Q: What does DFT-PBEsol give for an individual cobalt atom adsorbed on the (110) surface of tantalum under an equibiaxial compressive strain of 3% (remark: the same calculation in r2SCAN+rVV10 missed its lab check on metal adatoms; functionals disagree on its spin)?
A: The adsorption energy from the free atom (negative if bound) is -5.562 eV.

Task: estimate the RPBE result for a single Y adatom on bare TiN(111), ending in Ti (remark: the same calculation in r2SCAN+rVV10 missed its lab check on metal adatoms; the program warned about an electronic state; the slab's magnetism may be an artefact).
Answer: adsorption energy from the free atom (negative if bound) -4.101 eV

Q: What does RPBE give for a single F adatom on the Pt(100) surface (remark: not checked against measurements)?
A: The adsorption energy from the free atom (negative if bound) is -2.984 eV.

Q: What does r2SCAN+rVV10 give for a single S adatom on the Rh(111) surface (remark: not checked against measurements; the slab's magnetism may be an artefact)?
A: The adsorption energy from the free atom (negative if bound) is -5.705 eV.

Q: What does r2SCAN+rVV10 give for a single Pd adatom on the Re(0001) surface (remark: this method missed its lab check on metal adatoms)?
A: The adsorption energy from the free atom (negative if bound) is -4.394 eV.

Task: estimate the HSE06+D3(BJ)//r2SCAN+rVV10 result for a single Na adatom on monolayer MoSe2 (remark: the same calculation in r2SCAN+rVV10 missed its lab check on metal adatoms).
Answer: adsorption energy from the free atom (negative if bound) -1.311 eV

Task: estimate the r2SCAN+rVV10 result for an isolated Mg adatom on single-layer WSe2 (remark: this method missed its lab check on metal adatoms).
Answer: adsorption energy from the free atom (negative if bound) -0.261 eV

Q: What does r2SCAN+rVV10 give for an individual Ge adatom on the Ru(0001) slab with all fcc sites occupied by H atoms (remark: not checked against measurements)?
A: The adsorption energy from the free atom (negative if bound) is -3.982 eV.

Task: estimate the RPBE result for a single Pd adatom on Au(111) (remark: the same calculation in r2SCAN+rVV10 missed its lab check on metal adatoms).
Answer: adsorption energy from the free atom (negative if bound) -2.268 eV

Task: estimate the RPBE result for a single Ir adatom on Pd(111) (remark: the same calculation in r2SCAN+rVV10 missed its lab check on metal adatoms; the slab's magnetism may be an artefact).
Answer: adsorption energy from the free atom (negative if bound) -3.794 eV

Q: What does r2SCAN+rVV10 give for an individual N atom on an uncovered TaC(100) substrate (remark: not checked against measurements)?
A: The adsorption energy from the free atom (negative if bound) is -5.096 eV.

Task: estimate the r2SCAN+rVV10 result for a single Sn adatom on the Zn(0001) surface (remark: this method missed its lab check on metal adatoms).
Answer: adsorption energy from the free atom (negative if bound) -2.590 eV

Q: What does r2SCAN+rVV10 give for a single Sn adatom on the Ti(0001) surface (remark: this method missed its lab check on metal adatoms)?
A: The adsorption energy from the free atom (negative if bound) is -4.326 eV.

Task: estimate the RPBE result for a single In adatom on the Cu(100) surface (remark: the same calculation in r2SCAN+rVV10 missed its lab check on metal adatoms).
Answer: adsorption energy from the free atom (negative if bound) -2.289 eV

Q: What does r2SCAN+rVV10 give for isolated Ru_ad on Ir(111) with a 1/4 ML Cl adlayer (remark: this method missed its lab check on metal adatoms; a lower site may have been missed; the adatom is metastable, as it's lower once it enters or rearranges the surface; the slab's magnetism may be an artefact; the added element's arrangement is assumed)?
A: The adsorption energy from the free atom (negative if bound) is -5.801 eV.

Task: estimate the rev-vdW-DF2 result for one B adatom on a bare (010)-oriented NiSi surface (Pnma cell with its shortest axis along b) (remark: not checked against measurements; it lies within the top layers, so is no ordinary adatom; probably depends on the cell's size; the thin slab distorts; the surface is metastable, as it has a lower form).
Answer: adsorption energy from the free atom (negative if bound) -5.861 eV

Task: estimate the r2SCAN+rVV10 result for a single Cr adatom on the W(110) surface (remark: this method missed its lab check on metal adatoms; functionals disagree on its spin).
Answer: adsorption energy from the free atom (negative if bound) -3.328 eV

Task: estimate the RPBE result for an individual Mn atom on an uncovered TiC(100) substrate (remark: the same calculation in r2SCAN+rVV10 missed its lab check on metal adatoms; functionals disagree on its spin).
Answer: adsorption energy from the free atom (negative if bound) -1.556 eV

Q: What does RPBE give for a lone magnesium adatom on bare cubic-phase TaN(100) with a distorted structure (remark: the same calculation in r2SCAN+rVV10 missed its lab check on metal adatoms; a soft, vacancy-free slab, unlike the real crystal)?
A: The adsorption energy from the free atom (negative if bound) is -0.704 eV.

Q: What does rev-vdW-DF2 give for a single Cl adatom on bare ZrN(100) (remark: not checked against measurements; the program warned about an electronic state)?
A: The adsorption energy from the free atom (negative if bound) is -4.612 eV.

Task: estimate the r2SCAN+rVV10 result for a single Y adatom on the Mo(110) surface (remark: this method missed its lab check on metal adatoms).
Answer: adsorption energy from the free atom (negative if bound) -5.169 eV

Task: estimate the rev-vdW-DF2 result for an individual Sn atom on an uncovered InAs(110) substrate (remark: the same calculation in r2SCAN+rVV10 missed its lab check on metal adatoms; the adatom is metastable, as it's lower once it enters or rearranges the surface).
Answer: adsorption energy from the free atom (negative if bound) -2.578 eV

Q: What does RPBE give for a single N adatom on bare NiAl(110) (remark: not checked against measurements)?
A: The adsorption energy from the free atom (negative if bound) is -4.883 eV.

Q: What does RPBE give for a lone Ti atom adsorbed on Ni(111) with both in-plane lattice constants expanded by 1.5% (remark: the same calculation in r2SCAN+rVV10 missed its lab check on metal adatoms)?
A: The adsorption energy from the free atom (negative if bound) is -4.908 eV.